Relaxed structures from a DFT study of these cases:
- C on Ga's site with added H near the interface of Al2O3 on GaN(0001)
- C on Ga's site near the interface of Al2O3 on GaN(0001)

They can include metastable forms and reference structures, such as a clean host or a free molecule. Learned potentials proposed many of the starting structures, and made any amorphous part.

A periodic cell (Al52CGa74H4N75O79, charge +3), relaxed in r2SCAN:
285
Lattice="11.4785 0 0 -0.4415 11.47 0 -0.3313 -0.3754 23.6772" pbc="T T T"
N 3.404 0.877 0.001
N 5.575 3.233 -0.002
N 8.731 2.456 0.12
N 2.505 4.005 0.099
N 10.947 4.777 0.131
N 7.84 5.488 0.055
N 0.784 10.078 0.054
N 6.528 0.17 0.239
N 0.326 1.668 0.226
N 4.726 6.262 0.194
N 6.947 8.547 0.16
N 3.885 9.359 0.211
N 1.669 7.057 0.268
N 10.02 7.821 0.291
N 9.154 10.891 0.299
Ga 5.139 1.476 0.671
Ga 2.146 2.193 0.708
Ga 7.334 3.727 0.666
Ga 8.291 0.73 0.846
Ga 10.467 3 0.767
Ga 4.291 4.461 0.754
Ga 1.209 5.248 0.817
Ga 9.561 5.99 0.783
Ga 6.537 6.744 0.77
Ga 3.458 7.571 0.833
Ga 0.314 8.349 0.805
Ga 5.656 9.826 0.817
Ga 2.522 10.619 0.755
Ga 10.965 11.315 0.823
Ga 8.668 9.083 0.867
N 5.164 1.427 2.676
N 2.097 2.21 2.697
N 10.505 2.951 2.734
N 7.376 3.71 2.678
N 4.282 4.486 2.728
N 9.584 5.984 2.736
N 6.501 6.783 2.74
N 8.284 0.683 2.781
N 1.212 5.306 2.801
N 3.39 7.567 2.801
N 0.296 8.309 2.752
N 8.694 9.092 2.795
N 5.636 9.857 2.763
N 2.504 10.601 2.76
N 10.972 11.326 2.803
Ga 3.41 0.931 3.343
Ga 5.623 3.203 3.329
Ga 7.816 5.479 3.346
Ga 6.505 0.184 3.364
Ga 0.351 1.67 3.372
Ga 8.722 2.476 3.366
Ga 2.526 3.987 3.375
Ga 10.921 4.734 3.38
Ga 4.736 6.265 3.352
Ga 1.612 7.104 3.422
Ga 10.009 7.773 3.368
Ga 6.941 8.56 3.394
Ga 3.873 9.361 3.371
Ga 0.782 10.018 3.434
Ga 9.169 10.869 3.395
N 6.523 0.192 5.317
N 3.389 0.929 5.312
N 0.358 1.61 5.337
N 8.742 2.464 5.325
N 5.612 3.22 5.295
N 2.489 4.048 5.341
N 10.932 4.736 5.338
N 7.798 5.486 5.3
N 4.711 6.298 5.311
N 9.864 7.734 5.26
N 6.943 8.584 5.338
N 3.892 9.376 5.327
N 9.193 10.861 5.345
N 1.478 7.361 5.507
N 0.803 9.731 5.512
Ga 4.292 4.501 5.937
Ga 9.578 5.995 5.939
Ga 6.516 6.791 5.942
Ga 8.298 0.681 5.963
Ga 5.179 1.445 5.953
Ga 2.083 2.22 5.991
Ga 10.513 2.929 5.983
Ga 7.39 3.712 5.953
Ga 1.154 5.314 6.033
Ga 3.488 7.621 5.984
Ga 8.741 9.082 5.956
Ga 5.66 9.892 5.968
Ga 2.614 10.634 6.013
Ga 10.933 11.306 6.037
C 0.848 8.464 6.159
N 0.545 8.372 7.525
N 8.309 0.669 7.911
N 5.188 1.454 7.894
N 2.105 2.208 7.939
N 10.533 2.946 7.936
N 7.427 3.737 7.898
N 4.322 4.513 7.871
N 9.627 6.01 7.885
N 6.558 6.815 7.88
N 3.468 7.583 7.9
N 8.788 9.1 7.9
N 5.655 9.889 7.904
N 2.574 10.646 7.927
N -0.06 -0.101 7.956
N 1.219 5.268 7.964
Ga 5.65 3.235 8.514
Ga 4.799 6.289 8.501
Ga 1.726 7.042 8.529
Ga 10.029 7.769 8.507
Ga 6.991 8.613 8.518
Ga 6.532 0.209 8.565
Ga 3.444 0.956 8.602
Ga 0.361 1.676 8.646
Ga 8.751 2.45 8.552
Ga 2.587 3.98 8.556
Ga 10.907 4.736 8.592
Ga 7.85 5.522 8.557
Ga 3.9 9.374 8.564
Ga 0.827 10.116 8.57
Ga 9.201 10.886 8.59
N 5.644 3.261 10.429
N 4.795 6.323 10.408
N 10.114 7.768 10.445
N 7.005 8.674 10.437
N 6.501 0.258 10.5
N 3.41 0.932 10.538
N 8.755 2.458 10.481
N 2.611 3.985 10.5
N 10.886 4.747 10.544
N 7.831 5.545 10.505
N 1.702 7.048 10.489
N 3.872 9.381 10.478
N 0.813 10.004 10.513
N 9.229 10.897 10.518
N 0.36 1.636 10.622
Ga 1.233 5.23 10.996
Ga 7.406 3.73 11.059
Ga 4.386 4.56 11.085
Ga 6.521 6.873 11.081
Ga 3.499 7.594 11.083
Ga 8.795 9.115 11.073
Ga 5.649 9.932 11.082
Ga 8.293 0.678 11.186
Ga 5.161 1.526 11.179
Ga 2.135 2.222 11.217
Ga 10.489 2.932 11.163
Ga 0.357 8.244 11.243
Ga 2.548 10.614 11.204
Ga 9.555 6.031 11.266
Ga -0.494 11.272 11.292
H 8.313 0.594 12.72
O 1.117 5.053 12.817
O 6.592 7.41 12.824
O 4.805 1.936 12.94
O 7.329 3.37 12.866
O 4.795 4.788 12.908
O 3.884 7.517 12.873
O 9.106 8.944 12.881
O 5.328 10.025 12.877
O 1.849 2.473 13.035
O 10.409 3.019 13.076
O 9.052 6.141 13.104
O 0.242 7.849 13.116
O -0.225 10.7 13.064
O 2.551 10.825 13.065
Al 8.153 7.683 13.664
Al 5.616 3.311 13.754
Al 0.524 3.616 13.797
Al 5.298 8.413 13.815
Al 8.736 2.915 13.893
Al 4.047 6.079 13.911
Al 0.861 6.395 13.937
Al 4.148 10.936 13.952
Al 10.581 9.2 14.07
Al 1.141 11.12 14.31
Al 2.853 2.393 14.522
O 8.674 1.333 14.73
O 2.451 6.198 14.749
O -0.262 5.238 14.818
O 6.977 8.644 14.838
Al 9.36 5.746 14.904
O 5.564 0.488 15.006
O 4.134 3.592 14.979
O 5.095 6.886 15.047
O 4.252 9.449 14.969
O 9.655 7.633 15.076
O 3.087 0.715 15.17
O 0.443 0.767 15.192
O 6.68 2.986 15.214
O 8.992 4.035 15.178
O 0.705 9.588 15.209
O 9.446 10.257 15.188
O 1.378 3.138 15.348
Al 10.163 0.512 15.373
Al 7.05 1.185 15.594
O 7.542 5.963 15.63
Al 7.968 9.66 15.934
Al 6.513 7.338 16.122
Al 7.469 4.243 16.276
Al 4.53 0.849 16.499
Al 2.446 6.515 16.495
Al 0.634 2.005 16.641
Al -0.13 5.114 16.633
O 7.277 11.115 16.564
Al 4.332 3.97 16.71
Al 4.086 9.183 16.662
O 10.331 1.498 16.823
O 0.747 6.595 16.83
O 2.62 8.229 16.841
Al 0.969 9.035 16.874
O 9.746 5.839 16.953
Al 9.613 7.62 17.017
O 7.97 8.286 17.07
O 6.162 1.459 17.206
O 3.809 2.368 17.254
O 5.913 4.541 17.341
O 5.338 8.07 17.349
O 3.207 5.213 17.407
O 10.748 8.917 17.426
O 0.056 3.61 17.51
O 3.99 10.772 17.469
O 8.5 3.839 17.766
Al 9.527 2.461 18.032
Al 7.14 0.373 18.085
O 1.529 1.412 18.127
O 1.542 9.839 18.463
Al 9.054 5.37 18.697
O 8.487 1.189 18.772
Al 3.251 2.306 18.929
O 9.683 7.219 19.006
Al 5.064 7.683 19.059
Al 10.269 9.326 19.103
Al 1.532 -0.03 19.194
Al 5.874 4.637 19.162
O 5.905 10.805 19.267
O -0.633 11.04 19.295
Al 0.305 3.483 19.381
O 2.132 3.679 19.378
Al 2.915 5.326 19.375
O 4.636 6.014 19.42
O 1.65 6.645 19.446
O 3.741 8.818 19.446
O 8.683 10.128 19.392
Al 4.092 10.659 19.369
O 10.556 2.213 19.488
O 10.688 4.962 19.478
O 3.385 0.603 19.616
Al 1.932 8.449 19.65
Al 9.863 0.515 19.689
O 4.794 3.271 19.657
O 7.512 5.201 19.702
Al -0.213 6.676 19.829
Al 7.106 9.694 19.881
O 6.482 8.102 19.953
O 0.095 8.515 20.087
O 1.567 -0.288 21.146
O 0.522 3.611 21.324
O 3.023 5.147 21.319
O 9.326 0.64 21.428
O 6.713 2.082 21.37
O 3.97 10.623 21.352
Al 5.215 2.941 21.514
O 2.022 8.636 21.484
O 3.402 2.285 21.587
O 8.945 3.858 21.595
O 5.784 4.765 21.562
Al 7.58 5.122 21.618
O 10.78 6.324 21.577
Al 3.152 0.456 21.669
O 8.001 6.907 21.737
O 7.235 9.755 21.659
O 4.816 7.638 21.772
O 10.022 9.26 21.773
Al 0.461 9.585 21.756
Al 8.337 2.134 21.895
Al 2.221 3.641 21.858
Al 10.598 4.519 21.901
Al 6.615 8.063 21.878
Al 4.46 5.894 21.99
Al 3.647 8.999 22.011
Al 9.609 7.523 22.132
Al 8.763 10.481 22.142
H 6.229 -0.231 22.893
H -0.027 1.253 22.881
H 1.345 6.699 22.923

A periodic cell (Al52CGa74H4N75O79, charge +3), relaxed in r2SCAN:
285
Lattice="11.4785 0 0 -0.4415 11.47 0 -0.3313 -0.3754 23.6772" pbc="T T T"
N 0.802 10.109 0.035
N 8.732 2.461 0.117
N 2.526 4.003 0.066
N 10.947 4.785 0.104
N 7.853 5.497 0.052
N 6.53 0.174 0.234
N 0.335 1.69 0.184
N 4.747 6.262 0.178
N 6.96 8.551 0.159
N 3.903 9.363 0.182
N 1.705 7.042 0.267
N 10.047 7.833 0.322
N 9.144 10.896 0.28
Ga 0.351 8.35 0.489
Ga 5.154 1.489 0.669
Ga 2.159 2.197 0.688
Ga 7.343 3.736 0.675
Ga 4.307 4.464 0.748
Ga 2.571 10.64 0.726
Ga 8.285 0.741 0.844
Ga 10.467 3.007 0.755
Ga 1.214 5.203 0.783
Ga 9.566 5.97 0.788
Ga 6.552 6.746 0.774
Ga 3.516 7.58 0.817
Ga 5.668 9.833 0.818
Ga 10.943 11.357 0.778
Ga 8.661 9.108 0.876
N 5.174 1.44 2.672
N 2.103 2.199 2.674
N 10.496 2.968 2.718
N 7.386 3.727 2.687
N 4.294 4.492 2.721
N 1.215 5.248 2.732
N 9.6 5.997 2.748
N 6.522 6.787 2.745
N 2.541 10.62 2.699
N 10.941 11.376 2.725
N 8.281 0.689 2.776
N 3.437 7.566 2.756
N 8.707 9.095 2.802
N 5.64 9.854 2.764
Ga 3.427 0.942 3.343
Ga 5.628 3.215 3.334
Ga 6.499 0.188 3.365
Ga 0.346 1.702 3.357
Ga 8.717 2.482 3.367
Ga 2.544 3.964 3.365
Ga 10.931 4.734 3.385
Ga 7.822 5.489 3.365
Ga 4.762 6.266 3.366
Ga 1.738 6.963 3.373
Ga 9.953 7.767 3.361
N 0.337 8.31 3.425
Ga 6.939 8.569 3.408
Ga 3.871 9.36 3.371
Ga 0.809 10.197 3.373
Ga 9.165 10.89 3.391
C 0.338 8.307 5.014
N 6.509 0.179 5.316
N 3.365 0.887 5.307
N 0.347 1.611 5.319
N 8.735 2.468 5.325
N 5.625 3.232 5.3
N 2.49 4.039 5.328
N 10.935 4.723 5.336
N 7.886 5.565 5.321
N 4.69 6.325 5.322
N 1.434 7.252 5.337
N 10.361 7.884 5.336
N 3.879 9.356 5.319
N 0.707 9.793 5.332
N 9.179 10.877 5.336
N 7.036 8.581 5.353
Ga 5.158 1.433 5.943
Ga 7.411 3.753 5.95
Ga 4.289 4.513 5.932
Ga 8.277 0.684 5.961
Ga 2.08 2.207 5.978
Ga 10.507 2.923 5.983
Ga 1.155 5.331 6.011
Ga 9.686 6.048 5.979
Ga 6.512 6.807 5.954
Ga 3.344 7.622 5.97
Ga 8.837 9.099 5.986
Ga 5.661 9.864 5.962
Ga 2.507 10.542 5.983
Ga 10.937 11.283 6.003
N -0.071 -0.11 7.945
N 8.293 0.659 7.912
N 5.166 1.442 7.885
N 2.089 2.199 7.931
N 10.519 2.947 7.938
N 7.414 3.736 7.894
N 4.306 4.509 7.869
N 9.609 6.024 7.916
N 6.531 6.809 7.891
N 3.4 7.567 7.902
N 8.769 9.078 7.92
N 5.625 9.872 7.903
N 2.518 10.616 7.919
N 1.21 5.273 7.962
N 0.337 8.311 8.233
Ga 8.734 2.446 8.541
Ga 5.631 3.228 8.496
Ga 2.567 3.975 8.545
Ga 4.761 6.295 8.49
Ga 6.975 8.608 8.514
Ga 6.507 0.198 8.551
Ga 3.418 0.926 8.579
Ga 0.346 1.663 8.631
Ga 10.903 4.741 8.596
Ga 7.836 5.522 8.557
Ga 1.68 7.043 8.633
Ga 10.041 7.777 8.606
Ga 3.859 9.354 8.551
Ga 0.789 10.098 8.635
Ga 9.191 10.873 8.582
N 5.634 3.246 10.417
N 4.79 6.316 10.407
N 6.994 8.662 10.441
N 6.493 0.245 10.494
N 3.399 0.91 10.528
N 8.745 2.438 10.476
N 2.604 3.962 10.498
N 7.821 5.525 10.514
N 3.858 9.367 10.479
N 9.228 10.874 10.526
N 0.345 1.624 10.619
N 10.88 4.732 10.557
N 1.717 7.007 10.613
N 10.061 7.739 10.57
N 0.805 10.014 10.613
Ga 7.39 3.713 11.049
Ga 1.232 5.194 11.032
Ga 4.379 4.551 11.072
Ga 6.517 6.861 11.082
Ga 3.504 7.58 11.114
Ga 8.76 9.114 11.115
Ga 5.635 9.92 11.068
Ga 8.272 0.67 11.174
Ga 5.14 1.519 11.168
Ga 2.126 2.201 11.207
Ga 10.475 2.92 11.159
Ga 2.552 10.604 11.234
Ga 9.536 5.994 11.306
Ga 0.345 8.219 11.282
Ga -0.519 11.284 11.326
H 8.355 0.54 12.709
O 1.099 5.015 12.849
O 6.61 7.387 12.834
O 4.78 1.938 12.934
O 7.324 3.346 12.86
O 4.799 4.778 12.901
O 3.92 7.514 12.896
O 9.097 8.95 12.924
O 5.354 10.008 12.874
O 1.835 2.437 13.031
O 10.397 3.001 13.082
O 9.049 6.114 13.145
O -0.226 10.711 13.097
O 2.572 10.818 13.099
O 0.234 7.84 13.167
Al 5.611 3.302 13.744
Al 8.161 7.66 13.686
Al 0.516 3.578 13.801
Al 5.324 8.394 13.817
Al 8.726 2.913 13.9
Al 4.066 6.065 13.915
Al 4.182 10.905 13.946
Al 0.86 6.373 13.953
Al 10.592 9.189 14.104
Al 1.159 11.124 14.347
Al 2.861 2.385 14.504
O 8.662 1.32 14.723
O 2.464 6.185 14.741
O -0.266 5.234 14.848
Al 9.367 5.729 14.931
O 6.982 8.625 14.852
O 5.549 0.49 15.004
O 4.133 3.589 14.98
O 4.287 9.434 14.975
O 5.103 6.856 15.073
O 9.648 7.627 15.103
O 3.066 0.728 15.205
O 0.438 0.765 15.207
O 6.675 2.985 15.212
O 8.984 4.022 15.196
O 0.71 9.582 15.227
O 9.452 10.26 15.21
O 1.386 3.132 15.341
Al 10.161 0.522 15.378
Al 7.039 1.182 15.588
O 7.559 5.961 15.672
Al 7.967 9.657 15.938
Al 6.514 7.329 16.141
Al 7.459 4.236 16.287
Al 4.513 0.855 16.498
Al 2.48 6.527 16.476
Al 0.643 2.027 16.642
Al -0.098 5.154 16.65
O 7.265 11.109 16.558
Al 4.326 3.97 16.711
Al 4.108 9.189 16.666
O 10.327 1.554 16.802
O 0.766 6.666 16.79
O 2.655 8.23 16.848
Al 0.968 8.967 16.87
O 9.771 5.842 16.992
Al 9.6 7.62 17.024
O 7.967 8.297 17.093
O 6.158 1.462 17.202
O 3.809 2.375 17.271
O 5.906 4.538 17.347
O 3.194 5.214 17.409
O 5.348 8.072 17.362
O 10.742 8.907 17.43
O 0.112 3.657 17.526
O 3.996 10.775 17.471
O 8.492 3.847 17.782
Al 9.502 2.46 18.036
Al 7.13 0.369 18.077
O 1.516 1.425 18.128
O 1.54 9.825 18.453
Al 9.055 5.371 18.718
O 8.487 1.173 18.761
Al 3.286 2.319 18.956
O 9.682 7.224 19.038
Al 5.069 7.681 19.066
Al 10.269 9.331 19.094
Al 1.539 -0.028 19.165
Al 5.879 4.638 19.17
O 5.908 10.797 19.261
O -0.629 11.043 19.288
Al 0.314 3.479 19.38
O 2.148 3.68 19.405
Al 2.911 5.335 19.372
O 4.633 6.013 19.419
O 1.635 6.65 19.437
O 8.69 10.129 19.407
Al 4.096 10.66 19.365
O 10.549 2.221 19.475
O 10.68 4.961 19.533
O 3.745 8.817 19.455
O 3.388 0.601 19.601
Al 1.938 8.451 19.638
Al 9.868 0.519 19.686
O 4.811 3.268 19.664
O 7.511 5.214 19.713
Al -0.217 6.687 19.847
Al 7.109 9.687 19.871
O 6.491 8.093 19.954
O 0.095 8.532 20.09
O 1.572 -0.269 21.128
O 0.524 3.601 21.321
O 3.014 5.171 21.317
O 3.975 10.63 21.335
O 9.333 0.647 21.422
O 6.72 2.071 21.358
Al 5.231 2.936 21.531
O 2.02 8.645 21.476
O 3.414 2.289 21.562
O 8.939 3.86 21.588
O 5.786 4.763 21.556
Al 7.576 5.121 21.636
O 10.792 6.353 21.604
O 7.227 9.759 21.65
Al 3.163 0.465 21.655
Al 0.463 9.613 21.695
Al 2.232 3.642 21.829
O 7.997 6.912 21.75
O 4.819 7.639 21.761
O 10.021 9.264 21.783
Al 8.337 2.136 21.899
Al 10.594 4.521 21.867
Al 6.61 8.071 21.884
Al 4.467 5.895 21.983
Al 3.656 9.004 21.987
Al 9.587 7.533 22.123
Al 8.749 10.49 22.128
H -0.018 1.304 22.838
H 6.229 -0.227 22.889
H 1.429 6.652 22.919
N 3.087 0.515 23.649
N 5.256 2.864 23.666

A periodic cell (Al52CGa74H4N75O79, charge -1), relaxed in r2SCAN:
285
Lattice="11.4785 0 0 -0.4415 11.47 0 -0.3313 -0.3754 23.6772" pbc="T T T"
N 0.805 10.117 0.023
N 8.742 2.475 0.112
N 2.526 4.038 0.098
N 10.961 4.814 0.15
N 7.873 5.523 0.057
N 6.543 0.19 0.237
N 0.344 1.715 0.179
N 4.749 6.29 0.194
N 6.979 8.57 0.168
N 3.914 9.38 0.199
N 1.689 7.088 0.257
N 10.059 7.854 0.289
N 9.16 10.9 0.288
Ga 5.167 1.508 0.685
Ga 2.162 2.221 0.718
Ga 7.363 3.763 0.694
Ga 10.478 3.026 0.775
Ga 4.314 4.492 0.78
Ga 1.23 5.281 0.843
Ga 9.586 6.04 0.841
Ga 6.56 6.77 0.803
Ga 0.353 8.393 0.837
Ga 5.68 9.843 0.845
Ga 2.556 10.655 0.752
Ga 10.975 11.363 0.798
Ga 8.307 0.747 0.859
Ga 3.474 7.596 0.857
Ga 8.707 9.093 0.918
N 5.2 1.476 2.666
N 2.115 2.244 2.679
N 10.497 2.99 2.711
N 7.404 3.763 2.688
N 4.303 4.521 2.736
N 2.568 10.662 2.693
N 10.955 11.41 2.719
N 8.294 0.708 2.78
N 1.222 5.325 2.783
N 9.628 6.07 2.792
N 6.526 6.809 2.76
N 3.41 7.588 2.797
N 0.37 8.398 2.751
N 8.762 9.092 2.847
N 5.67 9.868 2.777
Ga 6.513 0.207 3.376
Ga 3.439 0.972 3.352
Ga 0.355 1.719 3.366
Ga 8.727 2.502 3.379
Ga 5.644 3.249 3.351
Ga 2.534 4.021 3.398
Ga 10.935 4.758 3.395
Ga 7.855 5.533 3.396
Ga 4.747 6.307 3.392
Ga 6.986 8.586 3.435
Ga 3.875 9.389 3.384
Ga 9.2 10.905 3.406
Ga 1.617 7.13 3.476
Ga 10.151 7.848 3.476
Ga 0.816 10.168 3.451
N 6.523 0.194 5.322
N 3.458 1.004 5.299
N 0.339 1.733 5.312
N 8.715 2.469 5.333
N 5.641 3.269 5.308
N 2.5 4.043 5.349
N 10.898 4.688 5.319
N 7.859 5.548 5.343
N 4.697 6.344 5.343
N 3.896 9.387 5.327
N 0.841 10.257 5.302
N 9.199 10.899 5.346
N 7.048 8.592 5.375
N 1.452 7.157 5.459
N 10.313 7.795 5.469
Ga -0.042 -0.088 5.947
Ga 4.282 4.531 5.937
Ga 2.536 10.665 5.93
Ga 8.293 0.676 5.964
Ga 5.199 1.476 5.951
Ga 2.096 2.229 5.959
Ga 10.488 2.94 5.98
Ga 7.407 3.761 5.963
Ga 9.681 6.01 6.02
Ga 6.516 6.813 5.961
Ga 3.323 7.644 5.967
Ga 8.877 9.096 5.994
Ga 5.667 9.872 5.96
Ga 1.1 5.311 6.051
C 0.127 7.424 6.288
N 0.294 8.114 7.642
N -0.089 -0.113 7.916
N 8.283 0.648 7.921
N 5.171 1.438 7.901
N 2.092 2.173 7.929
N 10.502 2.922 7.949
N 7.396 3.715 7.917
N 4.305 4.498 7.884
N 6.518 6.803 7.908
N 3.393 7.563 7.909
N 8.777 9.064 7.936
N 5.635 9.867 7.91
N 2.545 10.611 7.891
N 1.208 5.189 8.011
N 9.559 5.959 7.96
Ga 0.771 9.996 8.392
Ga 8.725 2.429 8.546
Ga 5.619 3.216 8.511
Ga 2.57 3.938 8.548
Ga 4.742 6.293 8.482
Ga 1.649 6.999 8.542
Ga 6.978 8.603 8.508
Ga 3.856 9.352 8.523
Ga 6.502 0.19 8.559
Ga 3.412 0.904 8.562
Ga 0.345 1.636 8.606
Ga 10.884 4.71 8.598
Ga 7.804 5.502 8.571
Ga 10.054 7.726 8.55
Ga 9.196 10.864 8.561
N 5.616 3.232 10.447
N 4.761 6.304 10.41
N 6.977 8.65 10.446
N 6.471 0.239 10.514
N 3.388 0.899 10.526
N 8.728 2.429 10.491
N 2.596 3.947 10.514
N 7.789 5.513 10.538
N 1.677 7.005 10.53
N 10.067 7.727 10.509
N 3.848 9.354 10.466
N 0.784 9.959 10.459
N 9.203 10.866 10.509
N 0.336 1.604 10.61
N 10.861 4.713 10.576
Ga 1.215 5.189 10.99
Ga 10.469 2.892 11.142
Ga 7.379 3.695 11.053
Ga 4.364 4.542 11.071
Ga 6.488 6.857 11.065
Ga 3.468 7.572 11.068
Ga 8.768 9.087 11.062
Ga 5.617 9.909 11.06
Ga 2.506 10.576 11.147
Ga 8.271 0.642 11.179
Ga 5.119 1.502 11.177
Ga 2.11 2.182 11.18
Ga 0.33 8.217 11.22
Ga -0.505 11.222 11.226
Ga 9.521 5.998 11.262
H 8.308 0.573 12.713
O 1.119 5.008 12.832
O 6.552 7.383 12.831
O 7.308 3.344 12.88
O 4.774 4.781 12.917
O 3.853 7.505 12.88
O 9.064 8.937 12.897
O 5.305 10.002 12.876
O 4.73 1.952 12.967
O 1.831 2.42 13.02
O -0.245 10.661 13.039
O 2.534 10.818 13.048
O 10.403 2.986 13.087
O 9.017 6.125 13.13
O 0.218 7.829 13.138
Al 8.115 7.663 13.642
Al 5.604 3.314 13.749
Al 0.533 3.559 13.777
Al 5.266 8.394 13.797
Al 8.735 2.901 13.881
Al 4.019 6.069 13.911
Al 0.84 6.362 13.921
Al 4.128 10.914 13.941
Al 10.56 9.173 14.038
Al 1.118 11.107 14.251
Al 2.899 2.369 14.456
O 8.662 1.333 14.748
O -0.286 5.234 14.827
O 2.42 6.196 14.763
O 6.958 8.624 14.842
Al 9.341 5.742 14.904
O 5.557 0.463 15.002
O 4.128 3.596 14.992
O 4.225 9.429 14.971
O 0.428 0.764 15.134
O 5.067 6.868 15.058
O 9.656 7.626 15.093
O 3.088 0.714 15.176
O 6.652 2.977 15.232
O 8.975 4.022 15.177
O 0.711 9.611 15.211
O 9.442 10.24 15.184
Al 10.155 0.494 15.346
O 1.397 3.116 15.334
Al 7.036 1.173 15.586
O 7.52 5.945 15.642
Al 7.964 9.639 15.923
Al 6.495 7.324 16.114
Al 7.465 4.224 16.287
Al 4.519 0.84 16.494
Al 2.415 6.492 16.51
Al 0.65 1.964 16.603
Al -0.168 5.068 16.631
O 7.273 11.093 16.555
Al 4.346 3.963 16.719
Al 4.065 9.163 16.662
O 10.349 1.431 16.819
O 2.581 8.219 16.846
O 0.744 6.49 16.922
Al 0.976 9.116 16.878
O 9.721 5.834 16.951
Al 9.625 7.62 17.013
O 7.972 8.275 17.068
O 6.163 1.435 17.205
O 3.83 2.365 17.281
O 5.33 8.065 17.344
O 5.926 4.527 17.366
O 3.235 5.217 17.409
O 10.768 8.918 17.428
O -0.013 3.545 17.487
O 3.985 10.759 17.46
O 8.517 3.821 17.767
Al 9.597 2.468 18.003
Al 7.17 0.369 18.075
O 1.518 1.38 18.085
O 1.559 9.867 18.466
O 8.517 1.202 18.741
Al 9.063 5.367 18.691
Al 3.321 2.336 18.973
O 9.7 7.237 18.994
Al 5.077 7.691 19.062
Al 10.269 9.311 19.116
Al 1.536 -0.01 19.198
Al 5.899 4.654 19.194
O 2.138 3.684 19.335
O 8.679 10.132 19.346
O 5.916 10.811 19.255
O -0.628 11.029 19.312
Al 0.317 3.49 19.384
O 10.722 4.978 19.415
Al 2.939 5.328 19.378
O 4.656 6.024 19.409
O 3.752 8.828 19.416
Al 4.099 10.668 19.363
O 10.584 2.207 19.497
O 1.688 6.652 19.465
O 3.405 0.622 19.599
Al 1.95 8.459 19.648
Al 9.869 0.516 19.681
O 4.812 3.294 19.674
O 7.542 5.215 19.705
Al -0.189 6.677 19.808
O 6.5 8.106 19.94
Al 7.116 9.697 19.873
O 0.121 8.511 20.07
O 1.588 -0.261 21.128
O 6.735 2.118 21.342
O 0.542 3.658 21.313
O 3.058 5.147 21.307
O 3.98 10.636 21.327
O 9.318 0.642 21.41
O 5.81 4.799 21.545
O 10.781 6.327 21.547
O 2.046 8.67 21.467
O 3.403 2.311 21.553
Al 5.242 2.968 21.575
O 8.975 3.876 21.59
O 7.244 9.771 21.64
Al 3.169 0.479 21.684
Al 7.609 5.149 21.667
O 8.026 6.937 21.727
O 10.029 9.278 21.728
O 4.834 7.658 21.751
Al 0.483 9.614 21.767
Al 8.349 2.151 21.907
Al 2.237 3.667 21.893
Al 6.637 8.083 21.908
Al 10.616 4.539 21.953
Al 4.479 5.915 22.014
Al 3.667 9.019 22.027
Al 9.635 7.541 22.145
Al 8.767 10.49 22.152
H 0.001 1.322 22.835
H 6.245 -0.22 22.893
H 1.366 6.729 22.915
N 3.099 0.54 23.65
N 5.264 2.894 23.657
